DFT results

Q: What does r²SCAN give for the (11-20) facet of Pd<sub>2</sub>ZrBaSb<sub>2</sub> [P-3m1, trigonal] (4.6 Å thick layer)?
A: The ionization potential is 4.1 eV.

Q: What does r2SCAN+D3(BJ)-ATM give for the (100) facet of Zn<sub>2</sub>CdMg<sub>2</sub>S<sub>5</sub> [I-4m2, tetragonal] (3.9 Å thick layer)?
A: The ionization potential is 6.3 eV.